| Compound | Case | Method | Remark | Core-level Si 2p binding-energy shift (relative to the same atom without the defect) [eV] |
|---|---|---|---|---|
| nitrided Si(001)/SiO2 stack | Si atom (bonded to 4 O at 1.61 to 1.63 Å; bonded to the added O; 5.7 Å into the amorphous SiO2 from the other interface) at a Si dangling bond (backed by three O) with added OH (charge 0; 5.4 Å into the amorphous SiO2 from the interface) in a stack | r2SCAN ΔSCF on HSE06 geometries | atoms' shifts narrowly missed their lab check; one small model of the interface; the frozen core made Si's shifts 12% too large in test molecules | 0.44 |